Calculated properties

PBEsol predicts that rhombohedral ordered Ba$_{0.25}$Sr$_{0.75}$F$_{2}$ [#166] (+0.5% (0001) biaxial strain) has an energy relative to the unstrained cell of 0.118 meV/atom and a mean in-plane stress, positive in tension of 0.550 GPa. MACE-MPA-0 (machine-learned potential) gives rhombohedral GaAlAsSb [#160] (+1.6% (0001) biaxial strain) a lowest optical phonon at the zone centre (negative if imaginary) of 54.88 cm⁻¹. r²SCAN gives orthorhombic KScHf$_{2}$O$_{6}$ [#38] a volume of 14 Å³ per atom. PET-MAD-S 1.6 (machine-learned potential) predicts that tetragonal ordered Cd$_{0.5}$Zn$_{0.5}$S [#115] (-3% (001) biaxial strain) has a volume of 22 Å³ per atom. r2SCAN+rVV10 predicts that SnZnO2 [P4mm] has a calculated band gap of 0.0 eV. r²SCAN predicts that Ti2MoCN2 [P-3m1] (+2.4% axial strain in the [1-100] direction) has a lattice constant a of 3.067 Å, a lattice constant c of 14.96 Å, a density of 6.412 g/cm³, a mean distance to the nearest neighbour of 2.126 Å, a shortest distance from N to its first shell of neighbours of 2.110 Å and a longest distance from N to its first shell of neighbours of 2.269 Å. PBE gives monoclinic CrZnSSe [#8] (remark: not the ground state) a volume of 22 Å³ per atom. PBEsol gives perovskite LaScO$_{3}$ (-2% (001) biaxial strain) a hole mass (harmonic mean over directions) of 0.967 m_e, an energy relative to the unstrained cell of 9.404 meV/atom and a mean in-plane stress, positive in tension of -5.640 GPa.